DFT results

Task: estimate the r2SCAN+rVV10//rev-vdW-DF2 result for the Ru(0001) surface reaction step RuOF$_{4}$(s) + AlH$_{2}$(s) → RuOF$_{3}$(s) + AlH$_{2}$F(s), with (s) denoting an adsorbed surface species (remark: this method puts whole depositions too far uphill).
Answer: surface reaction energy ΔE, each adsorbate in its own cell -2.34 eV

Q: What does optB88-vdW//rev-vdW-DF2 give for the reaction CH$_{2}$C(C)O* + O* → CHC(C)O* + OH* on the Mo(111) surface (remark: not checked against measurements)?
A: The surface reaction energy ΔE, each adsorbate in its own cell is 0.60 eV.